DFT results

We ran HSE06 on wolframite-type ScNbO4 [P2/c] and found that its volume is 11.6 Å³ per atom. We ran rVV10 on the V_{S}[0] defect (site 1 of 2) in TiS2I2 [C2/m] (30-atom cell, from the pure elements) and found that its formation energy is 0.26 eV. When SrCa2ZnO4 [Cmcm] is calculated with HSE06, the calculated widest gap near the Fermi level is 4.613 eV and the calculated gap between filled and empty levels is 4.613 eV. We ran PBEsol on a neutral Ge vacancy (next to 7 Ge, 2 Si, 2 Ti and 3 W) in WTiSiGe3 [C2] (36-atom cell) and found that its density of states within about 0.4 eV of the Fermi level is 0.405 states/eV per atom.